Calculated properties

Formula, Case, Theory, Remark, "E_seg relative to the most stable site in bulk Mo, averaged per solute atom (negative if bound) [eV]"
S solute at an asymmetric Σ75 (3 -4 0)/(2 -11 10) boundary (θ = 52.2°) in BCC Mo, "lowest-energy configuration found, 5.37 solute atoms/nm²", PBEsol, not checked against measurements; the solute changed the boundary's structure; a lower structure may exist, -2.35